Q: What does r2SCAN+rVV10 give for ScSbO<sub>4</sub> (Pbcn)?
A: The energy of formation is -2.59 eV per atom.